rhombohedral NbNi₄ (R3̄m) by PBEsol => volume 12.0 Å³ per atom
tetragonal Nb₂Ni (P4/nmm) by optPBE-vdW => density of states within about 0.2 eV of the Fermi level 1.003 states/eV per atom
orthorhombic CoPtGe₈ (C222) by PET-OMat-S (machine-learned potential) (remark: without LO-TO splitting) => top optical phonon 251 cm⁻¹
triclinic H₂AlCl₅ (P1) by HSE06+D3 (remark: doubtful) => hole mass (harmonic mean over directions) 5.534 m_e